We ran r2SCAN+rVV10 on MnP-type ruthenium monophosphide and found that its magnetic moment per atom is 0.00 Bohr magnetons per atom.